Simulation summary

| Crystal | Space group | System | Theory | Remark | Result |
|---|---|---|---|---|---|
| one N2 molecule on free-standing graphene with a ten-atom hole (two fused rings) whose 8 rim atoms each carry one H | - | at the transition state for passing through | r2SCAN+rVV10 | - | hole enlargement (displacement away from the guest in the sheet plane, averaged over the nearest atoms) 0.09 Å; maximum atomic displacement Δr_max within the membrane 1.03 Å; substrate deformation energy 0.16 eV; net magnetic moment 0.00 μB |
| clean Si(001)-2x1, rebonded SB-stepped | - | reaction Si3H8(g) → SiH(SiH3)2* + H* (dissociative adsorption) at two neighbouring rebonded atoms at a step's foot (bare Si and bare Si), 4.73 nm² simulation cell | rev-vdW-DF2//r2SCAN+rVV10 | r2SCAN+rVV10 missed its lab check on barriers; a structure isn't fully relaxed; its electronic state is in doubt; other bonds change too; the steps were kept buckled, though a level form with spins is lower in some methods | E_a,rev 1.90 eV |
| unsupported c-HfO₂(111) film (P4̄3m, 5 cation layers) | - | at -6% biaxial strain, bare, held to its symmetry | r2SCAN on r2SCAN+rVV10 geometries | not checked against measurements; keeps its phase only while its symmetry is held | vacuum level difference between the polar faces (positive minus negative) -0.32 eV |
| free-standing (100) slab of tetragonal (P42/nmc) ZrO₂ with 8 cation layers | - | indices based on a 3.6 × 3.6 × 5.2 Å unit cell, F substituted for 2 O per 37 Å² on each face, 2 F per O removed | PBEsol on r2SCAN+rVV10 geometries | not checked against measurements; rough, as the bare film leaves this phase | E(products) − E(reactants) per O replaced by 2 F when the clean slab reacts with HF and liberates H₂O -1.871 eV |
| reaction Ru(EtCp)* + H* → Ru* + EtCpH* on Ru/Si-terminated CsCl-type RuSi(110) | - | EtCpH: 1-ethylcyclopentadiene | harmonic transition-state theory on optB88-vdW//rev-vdW-DF2 | the same calculation in rev-vdW-DF2 missed its lab check on barriers; the saddle has no imaginary mode on a rigid slab; close to its periodic image, so may depend on the cell's size; the saddle is only one stage's, and another may be higher; the barrier may be too low, as DFT didn't follow the whole path; DFT didn't follow the whole path | 200 °C forward rate constant per site at unit coverages, log10(k/s⁻¹) -17.2; 300 °C forward rate constant per site at unit coverages, log10(k/s⁻¹) -12.3; 400 °C forward rate constant per site at unit coverages, log10(k/s⁻¹) -8.9; log10 of the reverse rate constant in s⁻¹ at 300 °C, per site at unit coverages 2.8 |
| beta-trisilicon tetranitride | P6₃/m | O–Si defect pair (O_N–Si_N), charge -1, C1 symmetry, atom: the defect's O, with 2 Si as neighbours | RPBE at r2SCAN's lattice | - | ω_E (stiffest axis, all other atoms clamped) 926 cm⁻¹ |
| gas-phase reaction SiF2(CH3)2 → SiF(CH2)(CH3) + HF | - | - | CCSD(T)//PBE0-D3(BJ) | the same calculation in ωB97M-V missed its lab check on main-group barriers; the saddle lies below the separated products | activation enthalpy ΔH‡ at 298 K, one step 374.1 kJ mol⁻¹ |
| hexagonal IrAl₃ | P6₃/mmc | - | TASK | not checked against measurements; the lattice has imaginary phonons at 295 K in one or more functionals | Fermi surface area (both spin channels included) 9.03 Å⁻²; ⟨v_F⟩ 7.08 ×10⁵ m/s; DOS at E_F 0.151 states/(eV atom) |
| bare Ge(100), with buckled dimers (p(2×2)) | - | C atom (bonded to H, N and C; one of 2 alike) of intact adsorbed pyridine, coverage 0.78 per nm² | r2SCAN ΔSCF on r2SCAN+rVV10 geometries | less sure, as electrons probably drifted into a level that the hole pulls down | C 1s BE (vs. E_vac of the adsorbate-free surface, one-point calibration to experiment) 290.63 eV |
| Al/Ir-terminated (110) face of IrAl with one oxygen atom substituted at a top-layer aluminum site | - | off-site relaxation of O | rev-vdW-DF2 | this method missed its lab check on pure metals; reference state: a whole plane shifted sideways, so it may depend on the slab's size | segregation energy ΔE_seg referenced to a like site 4.4 Å beneath the surface (negative values favour this site) -2.26 eV |
| bixbyite In2O3 | Ia-3 | F on O's site next to a vacancy of In, charge -1, spin 1/2, on the In site with 6 O at a mean 2.19 Å, about C1 symmetry, nucleus: In with 6 O at 2.11 to 2.27 Å, 2.27 Å from the atom with the most spin | HSE06 | this charge is never the stable one; the sign means little, as η is near 1 | ¹¹⁵In nuclear quadrupole coupling constant -203 MHz; EFG asymmetry parameter η 0.94 |
| gas-phase reaction Ru(C6H6)(chd) → Ru(C6H6) + chd | - | chd: 1,3-cyclohexadiene | PBE0-D3(BJ) | not checked against measurements | bond strength as the dissociation enthalpy at T = 298 K 341.3 kJ mol⁻¹; reaction entropy ΔS_r (298 K, 1 bar) 197 J/(mol K) |
| gas-phase dissociative electron attachment e⁻ + Al(SiMe3)Cl2 → Al(SiMe3)Cl⁻ + Cl | - | - | B2GP-PLYP-D3(BJ)//ωB97X-D3(BJ) | not checked against measurements | thermochemical threshold E_th(0 K) 3.50 eV |
| a-SiO₂ slab with 4.1 surface OH per nm² | - | pentakis(dimethylamido)tantalum adsorbed on a full inhibitor layer of (dimethylamino)trimethylsilane (bound by SiMe3(NMe2) + H* → SiC3H9* + C2H7N; 2.8 per nm²), less one molecule per cell,, 1.45 nm² periodic slab model | r2SCAN+rVV10 | one patch of a glass that a learned potential made; the slab has a lower form | smallest separation between an H atom of the molecule and an Si atom of an inhibitor 2.90 Å; Δz of the precursor's Ta from the undisturbed layer's top heavy atom, positive above it 2.1 Å; net Bader charge of the adsorbed molecule 0.01 e |
| the aqueous cleavage of the Si-N bond of Si(CH2SiH3)(OH)2-NHSiH3 (a cluster model of SiCN) by H3PO4 | - | 3 further explicit waters, etchant at 1 mol/L, associative path | ωB97M-V/SMD//B3LYP-D4 | this method missed its lab check; ωB97M-V's Si-N barriers are far below those from measured etch rates | maximum Gibbs energy rise from the reactants or any minimum to a later transition state at 25 °C 39.3 kJ mol⁻¹; log10 of the per-bond transition state theory rate in s⁻¹ at 25 °C in 1 M etchant 5.9; log10 of the bimolecular Eyring rate constant per bond (L mol⁻¹ s⁻¹, 25 °C, dilute limit) 5.9 |
| lone magnesium (Mg) atom on free-standing monolayer h-BN with a six-atom vacancy (one ring) singly H-terminated at each of 6 rim atoms | - | - | rev-vdW-DF2 on r2SCAN+rVV10 geometries | the same calculation in r2SCAN+rVV10 missed its lab check | maximum binding energy over all sites, relative to the free atom (positive = bound) 0.15 eV; energy at the penetration transition state, referenced to the free atom 1.76 eV; most favourable site energy, adatom on the perfect sheet taken as zero 0.00 eV; energy relative to an adatom on the pristine sheet at the transition state for passing through 1.91 eV |
| elementary step AlH(CH₃)₂* → Al(CH₃)₂* + H* over Al/Sc-terminated Al₃Sc(111) with 16.4 Al adatoms per nm² | - | periodic surface cell of 1.16 square nanometres | harmonic transition-state theory on RPBE//rev-vdW-DF2 | the barrier may be too high, as the path starts above the reactants' lowest state; counts from the reactant's rearranged layer | log10 γ at 300 °C, γ = reaction probability per gas-surface collision -0.1 |
| isolated neutral C–Mn atom pair | - | lowest-energy electronic solution found, interaction potential in units of the bare nucleus–nucleus Coulomb energy | scalar-relativistic r2SCAN | not checked against measurements | interatomic screening function at 1.4 Å separation -0.00188 |
| aqueous [Zn(CHO₂)(H₂O)₅]⁺ ion | - | octahedral, singlet, ligand bound by 1 carboxyl O; ligand, in any protonation state: formate | ωB97M-V/SMD//B3LYP-D4 with no outer waters | - | HOMO energy -10.442 eV; energy of the lowest unoccupied molecular orbital (which may be diffuse) 0.414 eV; solvation energy ΔE_solv in implicit solvent -354.2 kJ mol⁻¹; electric dipole moment with respect to the center of mass 13.80 D |
| alpha-gallium sesquioxide | R3̄c | W at an interstitial site (Wᵢ), at the chemical-potential limit giving the lowest formation energy, Δμ(W) = 0 eV (elemental reference) | r2SCAN with HSE06 band edges | a lower state may be missing; not checked against measurements | formation energy at the VBM for charge state +2 -1.05 eV |
| GaAl7N8 | Cm | interstitial Cr, an ordered alloy | r2SCAN with HSE06 band edges | a lower state may be missing; an unsure finite-size correction; such peaks were too low in GaN | luminescence band maximum for radiative capture of a hole by the defect with charge +1 2.15 eV |
| Ta(NH)Br₄* dissociation into TaBr₄* + NH* on the nitrogen-terminated (101̄1) surface of ε-TaN | - | - | harmonic transition-state theory on RPBE//rev-vdW-DF2 | the barrier may be too low, as DFT didn't follow the whole path | 200 °C forward rate constant, log10(k/s⁻¹) 3.2; 300 °C forward rate constant, log10(k/s⁻¹) 4.8; 400 °C forward rate constant, log10(k/s⁻¹) 5.9; log10 of the reverse rate constant in s⁻¹ at 300 °C, per site at unit coverages -0.2 |
| cubic AlPt | P2₁3 | free-standing 1.18 nm diameter [111] nanowire, 64 atoms per unit cell, composition Al₃₂Pt₃₂ | r2SCAN | - | bond deficit of the ideal cut normalised to the bulk bond count (r_cut = 3.12 Å) 23 %; fraction of undercoordinated atoms in the ideal bulk-cut structure 67 % |
| amorphous Ga-Zn oxide (Ga:Zn = 1:1) | - | Ga atom (neighbours O at 1.85, 1.86, 1.87 and 1.88 Å; nearest metal Zn at 3.00 Å; 4.25 Å from the defect) at an O vacancy (charge +1; the missing O was bonded to 2 Ga and 2 Zn; nearest metals Ga at 1.7 Å, Zn at 2.0 Å, Ga at 2.5 Å, Zn at 2.7 Å and Zn at 2.9 Å) | HSE06 on r2SCAN geometries | a learned potential made the glass; this form is never the stable one in HSE06 | local s spin magnetization inside the PAW sphere 0.006 electrons; p-orbital spin population in the atom's PAW sphere 0.006 electrons; d-orbital spin population in the atom's PAW sphere 0.001 electrons |